First-principles data

We ran MACE-MPA-0 (machine-learned potential) on Pd2CoNi4 [Imm2] and found that its energy of formation is 0.0 eV/atom. We ran v2-sregTM on In5N3As2 [R3m] and found that its density of states within about 0.2 eV of the Fermi level is 0.151 states/eV per atom. We ran r2SCAN+D3(BJ) on BiN2F5 [Immm] and found that its volume is 17 Å³/atom. When Zr10PdPt [C2/m] is calculated with DFT-r2SCAN, the bulk modulus is 107 GPa. When Pd4Co3Sn2 [C2/m] is calculated with DFT-PBEsol, the net moment is 0.6 μB/atom. When Na2ZnSiTe4 [I-4] is calculated with DFT-r2SCAN, the volume is 33 Å³/atom. When Rh8Ge [I4/mmm] is calculated with PET-OMat-S (machine-learned potential), the energy of formation is -0.1 eV/atom. We ran DFT-HSE06 on ZnInPO [Pmc21] (-2.25% uniaxial strain along [100]) (remark: doubtful) and found that its theoretical smallest direct gap is 0.300 eV. When Co7Pb [I4/mmm] is calculated with DFT-PBEsol, the density of states within about 0.2 eV of the Fermi level is 1.371 states/eV per atom, the spin polarisation near the Fermi level is -65.28 %, the shear modulus (Hill average) is 68.43 GPa, the Young's modulus (Hill average) is 182.6 GPa, the elastic constant C11 is 254.1 GPa and the elastic constant C12 is 146.1 GPa. When PbMg5Se6 [C2/m] is calculated with DFT-r2SCAN, the transverse speed of sound in a polycrystal is 2.766 km/s and the elastic Debye temperature is 325.9 K. When TiCoPtAl [I-4m2] is calculated with DFT-r2SCAN, the density of states within about 0.2 eV of the Fermi level is 0.326 states/eV per atom and the mean Fermi velocity is 2.811 10⁵ m/s. We ran DFT-HSE06 on LuBiO4 [P21/c] (+1% uniaxial strain along [001], other dimensions held) and found that its mean distance to the nearest neighbour is 2.086 Å, its shortest distance from Bi to its first shell of neighbours is 2.036 Å and its longest distance from Bi to its first shell of neighbours is 2.141 Å. We ran DFT-PBEsol on CaPdO3 [P63mc] and found that its energy of formation is -1.4 eV/atom. We ran mTASK on stibivanite-2M (Sb2VO5) (spins alternating (001) planes) and found that its largest spin moment on one atom is 1.168 μB. When Hf6CrSn2 [P-62m] (+3.6% biaxial strain in the (10-10) plane, other dimensions held) is calculated with DFT-r2SCAN, the density of states within about 0.2 eV of the Fermi level is 0.755 states/eV per atom, the energy relative to the unstrained cell is 34.99 meV/atom and the mean in-plane stress, positive in tension is 7.409 GPa. When Sn3SiO8 [C222] is calculated with DFT-PBEsol, the elastic Debye temperature is 473.5 K. We ran DFT-PBEsol on RuCo2Ni2Si10 [R3m] (-3.6% biaxial strain in the (0001) plane) and found that its density of states within about 0.4 eV of the Fermi level is 0.265 states/eV per atom, its energy relative to the unstrained cell is 36.70 meV/atom and its mean in-plane stress, positive in tension is -11.79 GPa. When HfV4C4P [I4/mmm] is calculated with MACE-MPA-0 (machine-learned potential), the shear modulus (Hill average) is 109.4 GPa, the Young's modulus (Hill average) is 280.2 GPa, the elastic constant C11 is 360.1 GPa, the elastic constant C12 is 167.4 GPa, the elastic constant C13 is 70.59 GPa and the elastic constant C33 is 591.5 GPa. When CoCu [Pm-3m] (at 10 GPa) is calculated with MEAM (force field), the enthalpy relative to the P-3m1 structure is 255.5 meV/atom. When Sr2RhH5 [I4mm] is calculated with MACE-MPA-0 (machine-learned potential), the volume is 14 Å³/atom. When Ir3Pt4 [Imm2] is calculated with BEEF-vdW, the theoretical band gap is 0.0 eV. When NiAu2 [Cmmm] is calculated with SCAN+rVV10 (remark: doubtful: it includes the strain energy of another functional's geometry), the energy of formation is 0.1 eV/atom. We ran DFT-PBEsol on Pd4Cu3Ga [Pmmm] and found that its density is 10.78 g/cm³ and its mean distance to the nearest neighbour is 2.575 Å. When C16H2Br2F10N4 [P-1] (at 6 GPa) is calculated with r2SCAN+D4, the mean electron mass is 3.05 m_e.